Computed values

With r²SCAN, we obtain for the Al2GaMn (100) surface in I4/mmm, tetragonal (7.5 Å thin film) a mean distance to the nearest neighbour of 2.709 Å, a distance between the film's outermost nuclei of 5.961 Å and a shortest distance between two atoms of 2.672 Å.

Calculations on Al2BiGa4N8Sc in Pm, monoclinic with MACE-MPA-0 (machine-learned potential) yield a volume of 12.6 Å³ per atom.

Calculations on a neutral Sc-on-Sn antisite defect (5-fold site) in Ba2Pd4ScSn3 in P-4m2, tetragonal (30 atoms/cell) with GGA-PBEsol yield a density of states within about 0.4 eV of the Fermi level of 0.638 states/eV per atom.

Calculations on a neutral Zr-on-Pd antisite defect in AgPdZr in P6_3/mmc, hexagonal (relative to the pure elements, supercell of 36 atoms) with GGA-PBEsol (remark: doubtful: the cell's symmetry or starting geometry may have kept it from a lower structure) yield a formation energy of 2.47 eV.